| Compound | Space group | System | Functional | Remark | Result |
|---|---|---|---|---|---|
| CaLa3Pt8 | Cm | - | vdW-DF-C09 | - | density of states within about 0.4 eV of the Fermi level 0.536 states/eV per atom |
| HfNi2B2 | I4/mmm | - | HSE06 | - | density of states within about 0.4 eV of the Fermi level 0.357 states/eV per atom |
| TiMo2VS8 | P3m1 | Ta substituting for Mo (site 1 of 2), 1 in 6 | r2SCAN+D3(BJ) | - | density of states within about 0.4 eV of the Fermi level 0.264 states/eV per atom; spin polarisation near the Fermi level -7.58 %; net spin moment of the cell 2.906 μB; largest spin moment on one atom 0.994 μB |
| SrSiV2O8 | P-3 | (10-10) surface, 9.2 Å film | HISS | - | theoretical band gap 5.4 eV |
| Sn3Ir12Ge | P-42m, tetragonal | - | PET-OMat-S (machine-learned potential) | - | shear modulus (Hill average) 72.97 GPa; Young's modulus (Hill average) 199.6 GPa; highest zone-centre vibration of the computed cell 243.6 cm⁻¹; Poisson's ratio (Hill average) 0.368; longitudinal speed of sound in a polycrystal 4.388 km/s; transverse speed of sound in a polycrystal 2.008 km/s |
| LaIr6Sn4 | P-6m2 | neutral Ar interstitial, 33-atom cell | HISS | - | density of states within about 0.4 eV of the Fermi level 0.338 states/eV per atom |
| 2H-NbSe2 | - | sulfur replacing selenium (S(Se)), on 1 of 16 sublattice sites | r2SCAN+D3(BJ) | - | substitution energy -0.6 eV |
| Y6Sb5Se | C2/m, monoclinic | - | HSE03 | - | density of states within about 0.4 eV of the Fermi level 0.179 states/eV per atom |
| Zn2HfSc (1 1 0) surface | Fm-3m, cubic | 4.6-Å-thick slab | HSE06 | doubtful: it includes the strain energy of another functional's geometry | surface energy 1.5 J/m2 |
| Ga3InP3Sb | P3m1, trigonal | - | r²SCAN | - | theoretical gap between filled and empty levels 0.000 eV |
| CrW3V4 (1 1 0) surface | P4/mmm, tetragonal | 10.7-Å-thick slab | PBEsol | - | surface energy 3.1 J/m2 |
| WGe2 | P6222 | - | PET-OMAD-S (machine-learned potential) | - | elastic constant C44 108.8 GPa; Poisson's ratio (Hill average) 0.255; longitudinal speed of sound in a polycrystal 5.223 km/s; transverse speed of sound in a polycrystal 2.994 km/s; elastic Debye temperature 402.5 K |
| LuPo | Fm-3m | (110) surface, 6.5 Å film | HSE06 | doubtful | density of states within about 0.2 eV of the Fermi level 0.697 states/eV per atom |
| L21 Fe2TiSi (1 1 0) surface | - | 9.9-Å-thick slab | BEEF-vdW | - | surface energy 2.8 J/m2 |
| HfSn2PtSe8 | P3m1 | Ga substituting for Sn (site 1 of 2), 1 in 6 | r2SCAN+D3(BJ) | - | lattice constant a 3.762 Å; lattice constant c 23.62 Å; mean distance from the doped site to its 6 nearest neighbours 2.609 Å; change in volume per atom -2.507 % |
| Sn5O6 | P2_1/c, monoclinic | selenium replacing oxygen (Se(O)) (site 2 of 3), on 1 of 24 sublattice sites | r2SCAN+rVV10 | - | lattice constant a 13.80 Å; lattice constant b 4.949 Å; lattice constant c 5.782 Å; mean distance from the doped site to its 3 nearest neighbours 2.598 Å; change in volume per atom 4.487 % |
| Sn5Au2Sr5 | C2/m, monoclinic | neutral strontium monovacancy (V(Sr)) (next to 1 Au, 8 Sn and 5 Sr), 36-atom cell, μ_i = μ_i(pure element) | r²SCAN | - | formation energy 2.3 eV |
| Ti8Co7Ir | I4/mmm | - | r²SCAN | - | formation energy -0.5 eV/atom |
| GaKH2 (0 0 1) surface | Cmcm, orthorhombic | 4.5-Å-thick slab | PBEsol | - | theoretical band gap 1.5 eV |
| CdCo2F6 | P-31m | (10-10) surface, 4.5 Å film | HSEsol | - | magnetic moment 0.7 μB/atom |
| In4AlP2Sb3 | P1 | neutral P vacancy (next to 4 In), 30-atom cell | PBEsol+D3(BJ) | - | theoretical gap between filled and empty levels 0.000 eV |
| La2Zn2In | P4/mbm | neutral La interstitial, 30-atom cell | PBEsol | - | density of states within about 0.4 eV of the Fermi level 0.801 states/eV per atom |
| VMoS3Se | - | ultrathin sheet | r²SCAN | - | lattice constant a 3.221 Å; lattice constant b 5.599 Å; height between the outermost atoms 3.170 Å |
| MgSb2F8 | - | neutral fluorine monovacancy (V(F)) (site 1 of 3) in a sheet, 33-atom supercell | PBEsol | - | electron affinity 3.0 eV |
| GeS2 | P4_2/nmc, tetragonal | vanadium replacing germanium, on 1 of 8 sublattice sites | r2SCAN+D3(BJ) | - | lattice constant a 3.494 Å; lattice constant c 10.93 Å; mean distance from the doped site to its 4 nearest neighbours 2.196 Å; change in volume per atom 0.242 % |
| MgCd2ZnTe4 | Cm | - | PBEsol | - | longitudinal speed of sound in a polycrystal 3.385 km/s; transverse speed of sound in a polycrystal 1.645 km/s; elastic Debye temperature 172.7 K |
| Ga5InP4As2 | C222, orthorhombic | silicon replacing arsenic (Si(As)), on 1 of 4 sublattice sites | r²SCAN | - | substitution energy 1.7 eV |
| SnGe4Si | Cm, monoclinic | - | PBEsol | - | bulk modulus 64 GPa |
| Al2Ga3NP4 (0 1 0) surface | Cm, monoclinic | 7.5-Å-thick slab | PBEsol | - | surface energy 0.8 J/m2 |
| A15 AlV3 | - | rhenium replacing aluminum (Re(Al)), 12.5% Re doping | HSE06 | - | density of states within about 0.4 eV of the Fermi level 0.981 states/eV per atom |
| SrCa2In2Ge | Cmcm | (010) surface, 5.8 Å film | rev-vdW-DF2 | - | work function 2.9 eV |
| AlGaIn2Se6 (0 0 1) surface | C2/c, monoclinic | 7.9-Å-thick slab | LDA | doubtful: it includes the strain energy of another functional's geometry | surface energy 0.5 J/m2 |